{"formula": "Co2Fe4Ti7", "sg": "C2/m, #12", "xc": "vdW-DF2", "remark": "doubtful: it includes the strain energy of another functional's geometry", "enthalpy of formation [eV per atom]": -0.22}
{"formula": "In9Cu11", "sg": "P2/m, #10", "case": "cadmium dopant on an indium site (Cd_In) (site 1 of 5), sublattice concentration 1/18", "xc": "HSE06", "ΔE_sub [eV]": -0.07}
{"formula": "tolbachite (copper(II) chloride)", "case": "two-dimensional crystal, 1 ML", "xc": "LDA", "magnetization M [μB per atom]": 0.33}
{"formula": "In3Ga2N5", "sg": "I-4m2", "case": "Al substituting for Ga, 1 in 10", "xc": "WC", "remark": "doubtful: it includes the strain energy of another functional's geometry", "ΔE_sub [eV]": -1.75}
{"formula": "ordered HfS1.6Se0.4", "sg": "C2/m, #12", "case": "two-dimensional crystal, number of layers: 2", "xc": "HISS", "theoretical minimum direct energy gap [eV]": 2.264}
{"formula": "TiW6", "sg": "R-3m", "case": "neutral W vacancy (next to 3 Ti and 11 W), 28-atom cell, Ti-rich", "xc": "r2SCAN", "defect formation enthalpy ΔH_f [eV]": 4.95}
{"formula": "W5TaAs6", "sg": "Amm2, #38", "xc": "PBEsol", "enthalpy of formation [eV per atom]": 0.01}
{"formula": "Ir3La8Te4Se", "sg": "R-3m, #166", "case": "neutral antisite iridium on the tellurium sublattice (Ir_Te) (site 2 of 2), simulation box of 32 atoms", "xc": "PBEsol", "DOS within ~0.4 eV of E_F [states/eV per atom]": 0.725}